Simulation summary

HSE06 ΔSCF on r²SCAN+rVV10 geometries gives a Ga atom (bonded to 3 C, and to N of the surface) of intact adsorbed GaEt3 on (2×1)-reconstructed Si(100) surface with one Si–NH2 and one Si–H per dimer, all Si–NH2 on the same side of the row (θ = 0.85 nm⁻²) (remark: not checked against measurements) a ΔE_B(Ga 2p3/2) referenced to Ga bonded to 3 C in gas-phase Ga(C2H5)3 of -2.77 eV.